Computed values

diffusion of the Si self-interstitial along the (103)[010] symmetric tilt grain boundary in C11b WSi2 was studied in RPBE (remark: not checked against measurements), where its E_seg relative to the same defect in bulk WSi2 (negative = bound) equals -1.73 eV.
diffusion of the Si vacancy along the coincidence interface of tetragonal WSi2(110) with Ta-terminated WC-type TaN(0001) (4:9 surface unit cells, twist angle 0.2°, in-plane strain in TaN of 3.1% and 2.3%) was studied in DFT-PBEsol (remark: the same calculation in r2SCAN missed its lab check; an idealized interface), where its E_seg relative to the same defect in bulk WSi2 (negative = bound) equals -1.25 eV.